Within r²SCAN, LaCo2B2C (I4/mmm) is found to have a heat of formation of -0.29 eV per atom. Within r2SCAN+rVV10, Ba6As2IBr3 (C2/m) is found to have a size of the I NMR quadrupolar coupling CQ of 45.4 MHz and a highest NQR transition frequency for I of 13.0 MHz. Within r2SCAN+rVV10, Na3AcBi2Te6 (C2/m) is found to have a calculated band gap Eg of 2.13 eV. Within r2SCAN+U+rVV10, Tl2AgMoCl6 (R-3m) is found to have a volume per atom of 26.7 Å3/atom. Within r2SCAN+rVV10, BaCuScTe2S (Cmcm) is found to have an electron DOS mass mde of 0.52 m_0, a Nc at room temperature of 9.5e+18 per cm³, a gap to the next-higher conduction band of 0.40 eV, a hole effective mass of 0.48 m_0, a mdh* of 0.59 m_0 and a Nv at room temperature of 1.1e+19 per cm³. Within r²SCAN, FeCo2 (Cmcm) is found to have a heat of formation of -0.11 eV per atom. Within r²SCAN, Hf2TiNi4Ge4 (Immm) is found to have a volume per atom of 14.4 Å3/atom. LaIrPdSn2 (P4/nmm) was studied in r²SCAN, where its volume-normalized absorption cross section of a small nanosphere in water (400–700 nm) equals 18 μm²/μm³ and its volume-normalized absorption cross section of a small nanosphere in water (700–1350 nm) equals 6.5 μm²/μm³.